DFT results

With SevenNet-0 (machine-learned potential), we obtain for substitutional gallium on the tin site (GaSn) in barium orthostannate (Pbam, orthorhombic) (1 out of 4) a substitution energy E<sub>sub</sub> of 0.18 eV.
With SevenNet-l3i5 (machine-learned potential), we obtain for substitutional gallium on the aluminum site (GaAl) (site 3 of 4) in ordered AlP<sub>0.75</sub>As<sub>0.25</sub> (R3m, rhombohedral) (1 out of 16) a substitution energy E<sub>sub</sub> of 0.45 eV.
With r²SCAN+D3(BJ), we obtain for substitutional chlorine on the selenium site (ClSe) (site 4 of 4) in Se<sub>4</sub>TaW (P-3m1, trigonal) (1 out of 24) a substitution energy E<sub>sub</sub> of -0.95 eV.
Calculations on substitutional tantalum (Ta<sub>V</sub>) in vanadium (Im-3m, cubic) (1 out of 32) with SevenNet-l3i5 (machine-learned potential) yield a substitution energy E<sub>sub</sub> of 0.19 eV.
Calculations on substitutional carbon on the nitrogen site (CN) in aluminum nitride (F-43m, cubic) (1 out of 27) with PBE (remark: doubtful: it includes the strain energy of another functional's geometry) yield a substitution energy E<sub>sub</sub> of 4.71 eV.
Calculations on substitutional germanium on the indium site (GeIn) (site 4 of 5) in As<sub>3</sub>GaIn<sub>5</sub>P<sub>3</sub> (P3m1, trigonal) (1 out of 20) with PBE+D3(BJ) (remark: doubtful: it includes the strain energy of another functional's geometry) yield a substitution energy E<sub>sub</sub> of 1.00 eV.
Calculations on substitutional bismuth on the tin site (BiSn) (next to 1 Ge and 3 Si) in ordered Sn<sub>0.5</sub>Ge<sub>0.25</sub>Si<sub>0.25</sub> (R3m, rhombohedral) (1 out of 14) with PET-OMat-S (machine-learned potential) yield a substitution energy E<sub>sub</sub> of 0.77 eV.
Calculations on substitutional sulfur on the carbon site (SC) (site 2 of 2) in C<sub>3</sub>NbTa<sub>2</sub> (C2/m, monoclinic) (1 out of 15) with PBE (remark: doubtful: it includes the strain energy of another functional's geometry) yield a substitution energy E<sub>sub</sub> of 1.07 eV.
Calculations on substitutional selenium on the sulfur site (SeS) (next to 3 Cd and 1 Hg) in Cd<sub>2</sub>Hg<sub>4</sub>S<sub>3</sub>Te<sub>3</sub> (P3m1, trigonal) (1 out of 9) with MACE-MPA-0 (machine-learned potential) yield a substitution energy E<sub>sub</sub> of -0.17 eV.
With PBE+D3, we obtain for In substituting for Ge (site 3 of 3) in Ge3Si3N8 (Pm) (1 in 6) (remark: doubtful: it includes the strain energy of another functional's geometry) a substitution energy E<sub>sub</sub> of 3.23 eV.
With PET-OMat-S (machine-learned potential), we obtain for substitutional aluminum on the iron site (AlFe) in Fe<sub>2</sub>ScTa (Fm-3m, cubic) (1 out of 16) a substitution energy E<sub>sub</sub> of 0.26 eV.
With PBE, we obtain for substitutional chlorine on the sulfur site (ClS) (site 1 of 2) in ordered CuInS<sub>1.5</sub>Se<sub>0.5</sub> (C2, monoclinic) (1 out of 12) (remark: doubtful: it includes the strain energy of another functional's geometry) a substitution energy E<sub>sub</sub> of 0.60 eV.
Calculations on Cl substituting for S in Na4CaCS (P-6m2) (1 in 4) with LAK (remark: doubtful: it includes the strain energy of another functional's geometry) yield a substitution energy E<sub>sub</sub> of -0.19 eV.
Calculations on substitutional gallium on the silicon site (GaSi) (site 1 of 2) in LaSi<sub>8</sub>Sr<sub>3</sub> (R32, rhombohedral) (1 out of 16) with PBE yield a substitution energy E<sub>sub</sub> of -0.24 eV.
With PBE, we obtain for substitutional silicon on the titanium site (SiTi) in ordered Hf<sub>0.25</sub>Zr<sub>0.5</sub>Ti<sub>0.25</sub>O<sub>2</sub> (Pm, monoclinic) (1 out of 4) a substitution energy E<sub>sub</sub> of 1.45 eV.
With PBE+D3(BJ), we obtain for W substituting for Mo (next to 6 Te) in MoSeTe (P-6m2) (1 in 8) a substitution energy E<sub>sub</sub> of 0.60 eV.
Calculations on substitutional silicon on the germanium site (SiGe) (next to 4 Ge) in ordered Sn<sub>0.375</sub>Ge<sub>0.625</sub> (R3, rhombohedral) (1 out of 20) with PBE yield a substitution energy E<sub>sub</sub> of 0.16 eV.
Calculations on substitutional silicon on the gallium site (SiGa) (site 1 of 2) in AlGa<sub>2</sub>N<sub>3</sub> (P6<sub>3</sub>mc, hexagonal) (1 out of 12) with PBE+D3(BJ) (remark: doubtful: it includes the strain energy of another functional's geometry) yield a substitution energy E<sub>sub</sub> of 0.43 eV.
With PBE, we obtain for substitutional germanium on the boron site (GeB) in BScSe<sub>3</sub> (I-4m2, tetragonal) (1 in every 5, with -1.5% equibiaxial strain parallel to (001) in the ordered crystal's frame) a substitution energy E<sub>sub</sub> of -1.09 eV.
Calculations on La substituting for Th in ThWB4 (Cmmm) (1 in 4) with r²SCAN yield a substitution energy E<sub>sub</sub> of 0.43 eV.
Calculations on substitutional zirconium on the titanium site (ZrTi) in Al<sub>3</sub>Mo<sub>3</sub>Ti (R3, rhombohedral) (1 out of 5) with revTPSS (remark: doubtful: it includes the strain energy of another functional's geometry) yield a substitution energy E<sub>sub</sub> of 0.54 eV.
With r²SCAN+rVV10, we obtain for substitutional gallium on the tungsten site (GaW) (site 2 of 2) in MoNbSe<sub>8</sub>W<sub>2</sub> (Pmm2, orthorhombic) (1 out of 4) (remark: doubtful: it includes the strain energy of another functional's geometry) a substitution energy E<sub>sub</sub> of 2.86 eV.
With optB88-vdW, we obtain for substitutional vanadium on the tantalum site in O<sub>4</sub>TaW (P-6m2, hexagonal) (1 out of 4) (remark: doubtful: it includes the strain energy of another functional's geometry) a substitution energy E<sub>sub</sub> of -0.05 eV.
With MACE-MPA-0 (machine-learned potential), we obtain for Sn substituting for In in Sc3InN4 (Cmmm) (1 in 4) a substitution energy E<sub>sub</sub> of 0.82 eV.
Calculations on substitutional titanium on the niobium site (TiNb) in aluminum niobate (Cmmm, orthorhombic) (in-plane biaxial strain of +2%, (001)-oriented ({001} in the tetragonal setting), 1 of 4 sites doped) with LDA (remark: doubtful: it includes the strain energy of another functional's geometry) yield a substitution energy E<sub>sub</sub> of 0.65 eV.
With PBEsol, we obtain for substitutional tin on the indium site (SnIn) in AlInO<sub>3</sub> (R32, rhombohedral) (1 out of 8) a substitution energy E<sub>sub</sub> of 1.33 eV.
Calculations on substitutional aluminum on the calcium site (AlCa) in CaCdF<sub>4</sub> (R-3m, rhombohedral) (1 out of 4) with WC (remark: doubtful: it includes the strain energy of another functional's geometry) yield a substitution energy E<sub>sub</sub> of 3.93 eV.
Calculations on Ir substituting for Co in CoNiSi2 (Pmmm) (under -3.6% of biaxial strain in the (100) plane, 1 in 8) with PET-OMat-S (machine-learned potential) yield a substitution energy E<sub>sub</sub> of 0.46 eV.
With WC, we obtain for substitutional lead on the indium site (PbIn) in CuAu-type In<sub>0.5</sub>Ga<sub>0.5</sub>P (1 out of 8) (remark: doubtful: it includes the strain energy of another functional's geometry) a substitution energy E<sub>sub</sub> of 1.68 eV.
Calculations on substitutional barium on the strontium site (BaSr) in Al<sub>4</sub>Sr (I4/mmm, tetragonal) (1 out of 5) with AM05 (remark: doubtful: it includes the strain energy of another functional's geometry) yield a substitution energy E<sub>sub</sub> of -0.14 eV.
With PBEsol, we obtain for substitutional aluminum on the cadmium site (AlCd) (site 2 of 3) in Cd<sub>5</sub>Se<sub>6</sub>Zn (R3, rhombohedral) (1 out of 10) a substitution energy E<sub>sub</sub> of 0.50 eV.
With LDA, we obtain for substitutional germanium on the boron site (GeB) in AlBSb<sub>2</sub> (P-4m2, tetragonal) (1 out of 8) (remark: doubtful: it includes the strain energy of another functional's geometry) a substitution energy E<sub>sub</sub> of -0.64 eV.